{"formula": "orthorhombic hafnium zirconium antimonide (HfZrSb)", "sg": "Pnma", "case": "(102) surface plane", "xc": "r2SCAN", "surface energy [J/m²]": 1.60}
{"formula": "tetragonal CePd2Al2 intermetallic", "sg": "P4/nmm", "case": "(103) surface plane", "xc": "r2SCAN", "surface energy [J/m²]": 1.28}
{"formula": "Sr3B2S6", "sg": "C2/c", "case": "(10-1) surface", "xc": "r2SCAN", "surface energy [J/m²]": 0.38}
{"formula": "hexagonal Y3CuSiS7", "sg": "P63", "case": "(10-11) surface plane", "xc": "r2SCAN", "surface energy [J/m²]": 0.72}
{"formula": "Fe2CuGe2", "sg": "Pmma", "case": "(012) surface", "xc": "r2SCAN", "surface energy [J/m²]": 1.58}
{"formula": "orthorhombic dimanganese boride", "case": "(112) surface plane", "xc": "r2SCAN", "surface energy [J/m²]": 2.49}
{"formula": "KYTe2", "sg": "R-3m", "case": "(10-11) surface", "xc": "r2SCAN+rVV10", "surface energy [J/m²]": 0.55}
{"formula": "monoclinic Cd2Si2Sb3P", "sg": "C2", "case": "(30-1) surface plane", "xc": "r2SCAN", "surface energy [J/m²]": 0.56}